Calculated properties

With B2GP-PLYP-D3(BJ)//ωB97X-D3(BJ), we obtain for the gas-phase dissociative ionization e⁻ + SbO2(OH) → SbO(OH) + O⁺ + 2 e⁻ (remark: not checked against measurements) a thermodynamic threshold energy at 0 K of 15.82 eV.
Calculations on the gas-phase ion-pair formation e⁻ + TiMeF3 → TiMeF2⁺ + F⁻ + e⁻ with CCSD(T)//ωB97X-D3(BJ) (remark: not checked against measurements) yield a thermodynamic threshold energy at 0 K of 11.13 eV.
With r2SCAN-D4//ωB97X-D3(BJ), we obtain for the gas-phase dissociative ionization e⁻ + BiOCl → BiCl + O⁺ + 2 e⁻ (remark: not checked against measurements) a thermodynamic threshold energy at 0 K of 17.18 eV.
Calculations on the gas-phase dissociative electron attachment e⁻ + W(PF3)2 → W(PF3) + PF3⁻ with r2SCAN-D4//ωB97X-D3(BJ) (remark: not checked against measurements; a ground state's spin is unsure) yield a thermodynamic threshold energy at 0 K of 1.98 eV.
Calculations on the gas-phase dissociative ionization e⁻ + IrMeF3 → IrF3⁺ + CH3 + 2 e⁻ with CCSD(T)//ωB97X-D3(BJ) (remark: not checked against measurements; includes a large, rough spin-orbit shift; a ground state's spin is unsure) yield a thermodynamic threshold energy at 0 K of 12.94 eV.
With ωB97M-V//ωB97X-D3(BJ), we obtain for the gas-phase dissociative ionization e⁻ + GaH3(OMe2) → GaH3⁺ (as loosely held pieces) + Me2O + 2 e⁻ (remark: not checked against measurements) a thermodynamic threshold energy at 0 K of 10.88 eV.
Calculations on the gas-phase dissociative electron attachment e⁻ + OsCp2 → OsCp + Cp⁻ with r2SCAN-D4//ωB97X-D3(BJ) (remark: not checked against measurements; a structure keeps a stray imaginary mode) yield a thermodynamic threshold energy at 0 K of 4.80 eV.
With CCSD(T)//ωB97X-D3(BJ), we obtain for the gas-phase dissociative ionization e⁻ + SiEtF3 → SiEtF2 + F⁺ + 2 e⁻ (remark: not checked against measurements) a thermodynamic threshold energy at 0 K of 24.42 eV.
With CCSD(T)//ωB97X-D3(BJ), we obtain for dissociative ionization of gaseous SbBr3 into SbBr2 + Br⁺ + 2 e⁻ by electron impact (remark: not checked against measurements) a thermodynamic threshold energy at 0 K of 14.38 eV.
With ωB97M-V//ωB97X-D3(BJ), we obtain for e + InCl(NH3) → Cl + In(NH3)+ + 2e (dissociative ionization, gas phase) (remark: not checked against measurements) a thermodynamic threshold energy at 0 K of 9.49 eV.
Calculations on the gas-phase dissociative electron attachment e⁻ + CH2=NH → H2CN⁻ + H (parent molecule: methanimine) with B2GP-PLYP-D3(BJ)//ωB97X-D3(BJ) (remark: not checked against measurements) yield a thermodynamic threshold energy at 0 K of 3.16 eV.
Calculations on the reaction MoH(CO)3(g) + e⁻ → Mo(CO)3(g) + H⁻(g) with B2GP-PLYP-D3(BJ)//ωB97X-D3(BJ) (remark: not checked against measurements) yield a thermodynamic threshold energy at 0 K of 1.00 eV.